DFT results

Pd₂ScSb (space group No. 71) by RPA@r²SCAN -> energy relative to the Fm3̄m phase -15.49 meV per atom
Bi₄STe₅ (space group No. 8) by r²SCAN+D3(BJ) -> electron band mass 0.17 m_0